Computed values

* 4H-SiC, F at an interstitial site (F_{i}), 4H polytype, charge +1, atom: F with 1 C at 1.50 Å and 1 Si at 1.68 Å, part of the defect: PBEsol ΔSCF on r2SCAN geometries (remark: such values missed their lab check, which had only other elements) F 1s BE shift referenced to the fluorine-on-carbon defect with charge +1 0.54 eV
* β-Si3N4 (10-10) surface without adsorbates, F atom (bonded to Si of the surface) of reacted HF (split into F (on Si) and H (on N)), at a coverage of 0.76/nm²: HSE06 ΔSCF on r2SCAN+rVV10 geometries (remark: not checked against measurements; other products may be lower) F 1s binding energy minus that of F bonded to H in gaseous HF -2.23 eV
* bare amorphous InGaZnO4, F atom (in C5HF6O2; bonded to C; one of 6 alike) of reacted hexafluoroacetylacetone (enol) (split into C5HF6O2 (on In and Zn) and H (on O)), coverage 0.86 per nm²: HSE06 ΔSCF on r2SCAN+rVV10 geometries (remark: not checked against measurements; one small patch, and a learned potential made the glass; other products may be lower) F 1s core-level shift vs. C-bonded F lying 1.35 Å from its non-hydrogen neighbour in gaseous Hhfac -0.59 eV
* clean Rh(111), F atom (bonded to Mo; F-Mo 1.85 Å) of intact adsorbed MoF6, at a coverage of 1.01/nm²: RPBE ΔSCF on r2SCAN+rVV10 geometries (remark: not checked against measurements) BE(F 1s) + Φ(adsorbate-free surface) − BE(F 1s, F bonded to Mo in MoF6 gas) -4.49 eV
* Mo(110)-(2×1)-O (θ = 1/2, 3-fold hollow sites), F atom (in F4Mo; bonded to Mo; one of 3 alike) of reacted MoF6 (split into F4Mo (on Mo and O) and 2 × F (on Mo)), at a coverage of 0.89/nm²: RPBE ΔSCF on r2SCAN+rVV10 geometries (remark: not checked against measurements; other products may be lower) BE(F 1s) + Φ(adsorbate-free surface) − BE(F 1s, F bonded to Mo in MoF6 gas) -4.20 eV
* Ir(111), with a quarter layer of O in fcc hollows (2×2), F atom (in a molecule with no bond to the surface; bonded to Cl; F-Cl 1.69 Å) of intact adsorbed ClF3, coverage 0.98 per nm²: RPBE ΔSCF on r2SCAN+rVV10 geometries (remark: not checked against measurements; partly dissociated, with a bond stretched by over 18%; at best metastable, as a reacted form is lower; a charge-transfer final state, so the main line may lie higher) F 1s binding energy shift relative to F bonded to Cl in gas-phase ClF3 (1.61 Å from its heavy neighbor), with the adsorbate-free surface's work function added -5.92 eV
* (101)-oriented α-cristobalite SiO2 with a single-silanol surface concentration of 4.9 × 10¹⁴ cm⁻², F atom (in C2F3O2; bonded to C; one of 3 alike) of the adsorbed product of the step OH* + CF3COOH → O2CCF3* + H2O, at a coverage of 0.61/nm²: r2SCAN ΔSCF on r2SCAN+rVV10 geometries (remark: not checked against measurements; the product may have lower forms) F 1s binding energy minus that of F bonded to C in gaseous CF3COOH -0.49 eV, F 1s XPS shift due to initial-state effects, relative to C-bound F in CF3COOH vapor 0.13 eV, final-state effect on the F 1s core-electron binding energy shift from F bonded to C in gaseous CF3COOH -0.62 eV
* clean NiAl(110), F atom (bonded to W; F-W 1.85 Å) of intact adsorbed WF6, at a coverage of 1.08/nm²: r2SCAN ΔSCF on r2SCAN+rVV10 geometries (remark: not checked against measurements; partly dissociated, with a bond stretched by over 18%; may be in another magnetic state; at best metastable, as a reacted form is lower) BE(F 1s) + Φ(adsorbate-free surface) − BE(F 1s, F bonded to W in WF6 gas) -4.32 eV, F 1s binding-energy shift excluding final-state relaxation, relative to F bound to W in gaseous WF6 and aligned to the vacuum level by adding the adsorbate-free work function -1.07 eV, final-state component ΔE_final of the F 1s shift from F bonded to W in WF6 gas, after addition of the work function of the surface without adsorbate -3.25 eV
* hydroxylated monoclinic HfO2(-111), with 2.3 terminal OH and 2.3 bridging OH per nm², F atom (bonded to W; F-W 1.86 Å) of intact adsorbed WF6, coverage 0.76 per nm²: PBEsol ΔSCF on r2SCAN+rVV10 geometries (remark: not checked against measurements) F 1s binding energy minus that of F bonded to W in gaseous WF6 -3.37 eV
* clean TiN(100), F atom (in C4F5; bonded to C; one of 4 alike) of reacted hexafluorobutadiene (split into C4F5 (on Ti) and F (on Ti)), at a coverage of 0.86/nm²: r2SCAN ΔSCF on r2SCAN+rVV10 geometries (remark: not checked against measurements; other products may be lower; the hole is probably overscreened in this small cell; a charge-transfer final state, so the main line may lie higher) F 1s binding energy shift relative to F bonded to C in gas-phase C4F6 (1.31 Å from its heavy neighbor), with the adsorbate-free surface's work function added -3.39 eV, final-state (screening) part of the F 1s shift (relative to F bonded to C in gaseous C4F6, 1.31 Å from its heavy neighbour, after adding the adsorbate-free surface's work function) -1.55 eV
* clean Ru(0001), F atom (bonded to S, and to Ru of the surface; one of 2 alike) of intact adsorbed SF4, at a coverage of 0.99/nm²: RPBE ΔSCF on r2SCAN+rVV10 geometries (remark: not checked against measurements; at best metastable, as a reacted form is lower) F 1s binding energy shift relative to F bonded to S in gas-phase SF4 (1.66 Å from its heavy neighbor), with the adsorbate-free surface's work function added -3.99 eV
* diamond cubic Si, C-F pair (C_{Si}–F_{i}), charge +1, atom: F with 2 Si at 1.74 to 1.79 Å, part of the defect: HSE06 ΔSCF on r2SCAN geometries (remark: such values missed their lab check, which had only other elements; one k-point can split like atoms by about 0.3 eV) F 1s XPS chemical shift vs. interstitial F (q = +1) 0.02 eV
* clean W(110), F atom (in FS; bonded to S) of reacted SF6 (split into FS (on W) and 5 × F (on W)), at a coverage of 0.88/nm²: r2SCAN ΔSCF on r2SCAN+rVV10 geometries (remark: not checked against measurements; other products may be lower) BE(F 1s) + Φ(adsorbate-free surface) − BE(F 1s, F bonded to S in SF6 gas) -7.13 eV, F 1s binding-energy shift excluding final-state relaxation, relative to F bound to S in gaseous SF6 and aligned to the vacuum level by adding the adsorbate-free work function -2.35 eV, final-state component ΔE_final of the F 1s shift from F bonded to S in SF6 gas, after addition of the work function of the surface without adsorbate -4.78 eV
* clean InP(110), F atom (bonded to In of the surface) of reacted F2 (split into F (on P) and F (on In)), at a coverage of 0.68/nm²: PBEsol ΔSCF on r2SCAN+rVV10 geometries (remark: not checked against measurements; other products may be lower) ΔE_B(F 1s) relative to F-bound F in F2 gas -9.39 eV
* am-Al2O3 with a surface F concentration of 7.2 at./nm², F atom (bonded to Si, and to Al of the surface; F-Si 1.73 Å, F-surface Al 1.98 Å) of intact adsorbed SiF4, at a coverage of 0.90/nm²: PBEsol ΔSCF on r2SCAN+rVV10 geometries (remark: not checked against measurements; one small patch, and a learned potential made the glass; the surface is metastable, as it has a lower form; at best metastable, as a reacted form is lower; a bond of the surface opens) F 1s binding energy minus that of F bonded to Si in gaseous SiF4 -1.25 eV
* (100)-oriented Si0.5Ge0.5 in the 2×1 dimer reconstruction with one chemisorbed H at every dimer atom, F atom (in F2Si; bonded to Si; one of 2 alike) of reacted SiF2 (inserted into a surface Ge-Si bond), at a coverage of 0.82/nm²: PBEsol ΔSCF on r2SCAN+rVV10 geometries (remark: not checked against measurements; one random arrangement of the alloy; other products may be lower) F 1s binding energy minus that of F bonded to Si in gaseous SiF2 -2.54 eV